DFT results

La2OTeS (Ima2) was studied in MACE-MPA-0 (machine-learned potential), where its bulk modulus equals 64 GPa. Within DFT (PBEsol), lithium thallium sulfide (LiTlS) (P3m1) (+2.25% [0001]/[1-100] shear strain) is found to have a theoretical smallest direct gap of 1.726 eV. Within HSE06 hybrid DFT, Na2MgSiSe4 (I-42m) is found to have a lowest optical phonon at the zone centre (negative if imaginary) of 60.32 cm⁻¹. Within DFT (PBEsol), yttrium bismuth vanadium oxide (YBiV2O8) (I-4m2) is found to have a static dielectric constant of 20.5. IrPtAl2 (Pmmm) was studied in DFT (PBEsol), where its volume equals 13.9 Å³/atom. beryllium tin zinc telluride (BeSn2ZnTe4) (C2/m) was studied in DFT (PBEsol), where its volume equals 25.4 Å³/atom. titanium niobium tungsten nitride (TiNbW2N4) (Amm2) was studied in PET-OMAD-S (machine-learned potential), where its lowest optical phonon at the zone centre (negative if imaginary) equals 158.4 cm⁻¹. Within PET-OMat-S (machine-learned potential), intermetallic WTi5 (C2/m) is found to have a lowest optical phonon at the zone centre (negative if imaginary) of 51.76 cm⁻¹. Within DFT (PBEsol), intermetallic CaLaPdCu (F-43m) is found to have a lowest optical phonon at the zone centre (negative if imaginary) of 59.63 cm⁻¹, an electron-phonon coupling constant λ of 0.528 and an electrons' mean free path at 300 K of 4.646 nm. Mg5Se4Te (R3m) was studied in TASK, where its theoretical smallest direct gap equals 3.692 eV. scandium indium aluminum nitride (Sc2In2AlN5) (R-3m) was studied in MACE-MPA-0 (machine-learned potential) (remark: without LO-TO splitting), where its highest zone-center phonon equals 642 cm-1. tantalum niobium cobalt silicide (TaNb3Co4Si4) (P-43m) was studied in DFT-LDA, where its formation energy equals -0.73 eV/atom.